Simulation summary

At the DFT-r2SCAN level, Se substituting for Br in Mg2VBr6 (P-31m) (16.7% Se) shows a total spin moment per cell of 2 μ_B and a highest spin moment of any atom of 2.281 μ_B.
At the DFT-PBEsol level, Ir substituting for Pt (site 4 of 4) in Fe4Pt5Ni7 (Cmm2) (20% Ir) (remark: doubtful) shows a total spin moment per cell of 18.65 μ_B.
According to PBEsol+D3(BJ), tellurium incorporated on the bromine sublattice (Te_Br) in B2 KBr (substitution level 1/16) has a total spin moment per cell of 1 μ_B and a highest spin moment of any atom of 0.309 μ_B.
According to DFT (LDA), arsenic incorporated on the tellurium sublattice (As_Te) (site 1 of 2) in Mg₃STe₂ (P3m1) (substitution level 1/8) (remark: doubtful: the moment doesn't fit the electron count, so bands are partly filled on this k-mesh) has a total spin moment per cell of 0.557 μ_B and a highest spin moment of any atom of 0.333 μ_B.
At the PBE+D3(BJ) level, As substituting for O in SiGeN2O (P21) (25% As) shows a total spin moment per cell of 1 μ_B and a highest spin moment of any atom of 0.925 μ_B.
According to DFT-PBE, zirconium incorporated on the niobium sublattice (Zr_Nb) in half-Heusler FeNbSb (with 25% zirconium) (remark: doubtful: the moment doesn't fit the electron count, so bands are partly filled on this k-mesh) has a total spin moment per cell of 0.841 μ_B and a highest spin moment of any atom of 0.275 μ_B.
At the LAK level, a neutral Sr vacancy (6-fold site) in α-Sr3P2O8 (R-3m) (52-atom cell) shows a total spin moment per cell of 2 μ_B and a highest spin moment of any atom of 0.128 μ_B.
According to DFT-PBE, a neutral Zr vacancy in BaZrO3 (Cmmm) (under +0.8% of biaxial strain in the (110) plane, 30-atom cell) has a total spin moment per cell of 4 μ_B and a highest spin moment of any atom of 0.419 μ_B.
According to SCAN, Zn-site B (site 3 of 5) in 15R-ZnS (R3m) (B doping level: 20%) (remark: doubtful: the moment doesn't fit the electron count, so bands are partly filled on this k-mesh) has a total spin moment per cell of 0.625 μ_B and a highest spin moment of any atom of 0.269 μ_B.
According to DFT (LDA), a neutral Mg vacancy in MgGeN2 (P3m1) (under -2.25% of biaxial strain in the (0001) plane (on the ordered crystal's own axes), 36-atom cell) has a total spin moment per cell of 2 μ_B and a highest spin moment of any atom of 0.541 μ_B.
According to DFT-r2SCAN, silver incorporated on the cadmium sublattice (Ag_Cd) in CdCaGeP₂ (P6₃mc) (substitution level 1/6) (remark: doubtful: the moment doesn't fit the electron count, so bands are partly filled on this k-mesh) has a total spin moment per cell of 0.556 μ_B and a highest spin moment of any atom of 0.043 μ_B.
According to DFT (LDA), lead incorporated on the indium sublattice (Pb_In) in ordered In₀.₅Ga₀.₅Se (P3̄m1) (substitution level 1/8) (remark: doubtful) has a total spin moment per cell of 0.493 μ_B and a highest spin moment of any atom of 0.076 μ_B.
At the DFT-PBEsol level, As substituting for C in BaNCSCl (P21/m) (25% As) shows a total spin moment per cell of 1 μ_B and a highest spin moment of any atom of 0.361 μ_B.
At the DFT-PBEsol level, a neutral germanium vacancy (V_Ge) in ordered Ge₁.₅Si₁.₅N₄ (P6̄) (supercell size: 28 atoms) shows a total spin moment per cell of 3.938 μ_B and a highest spin moment of any atom of 0.603 μ_B.
At the revPBE level, arsenic incorporated on the germanium sublattice (As_Ge) in zinc-blende Si₀.₅Ge₀.₅ (substitution level 1/16) (remark: doubtful) shows a total spin moment per cell of 0.282 μ_B and a highest spin moment of any atom of 0.019 μ_B.
At the DFT-PBEsol level, a neutral lanthanum vacancy (V_La) in A-type La₂O₃ (supercell size: 30 atoms) (remark: doubtful) shows a total spin moment per cell of 2.995 μ_B.